Compound & System & Functional & Remark & Result \\
\hline
a-Ga-Zn-O (cation ratio Ga:Zn = 5:1) & Ga atom (bonded to 5 O; 2.85 Å from the defect) at interstitial H (charge +1; as a hydroxyl; nearest metals Ga at 2.4 Å, Ga at 2.5 Å, Ga at 2.9 Å, Ga at 3.1 Å and Zn at 3.3 Å) & LAK on r²SCAN geometries & such values missed their lab check; a learned potential made the glass & quadrupole coupling C_Q of ⁷¹Ga 23.3 MHz \\
amorphous In-Ga-Zn-O (In:Ga:Zn = 1:3:6) & Ga atom (neighbours O at 1.82, 1.84, 1.85 and 1.88 Å; nearest metal Zn at 2.84 Å; 3.35 Å from the defect) at an O vacancy (charge +2; the missing O was bonded to 1 Ga and 3 Zn; nearest metals Zn at 2.2 Å, Ga at 2.3 Å, Zn at 2.5 Å, Zn at 2.6 Å and Ga at 3.1 Å) & HSE06 on r²SCAN geometries & such values missed their lab check; a learned potential made the glass; includes a lasting rearrangement of the glass & quadrupole coupling C_Q of ⁷¹Ga 18.8 MHz; field-gradient asymmetry η 0.74 \\
a-In-Ga-O (cation ratio In:Ga = 1:2) & Ga atom (bonded to 4 O; 3.88 Å from the defect) at an O vacancy (charge 0; the missing O was bonded to 3 Ga; nearest metals Ga at 1.5 Å, In at 2.2 Å, Ga at 2.8 Å, Ga at 2.9 Å and Ga at 3.4 Å) & HSE06 on r²SCAN geometries & such values missed their lab check; a learned potential made the glass & quadrupole coupling C_Q of ⁷¹Ga 24.1 MHz \\
amorphous In-Ga-Zn-O (In:Ga:Zn = 1:4:1) & Ga atom (bonded to 5 O; 3.21 Å from the defect) at an O vacancy (charge +2; the missing O was bonded to 3 In and 1 Ga; nearest metals In at 2.4 Å, In at 2.5 Å, In at 2.5 Å, Ga at 2.5 Å and Ga at 3.2 Å) & HSE06 on r²SCAN geometries & such values missed their lab check; a learned potential made the glass; includes a lasting rearrangement of the glass & quadrupole coupling C_Q of ⁷¹Ga -31.6 MHz \\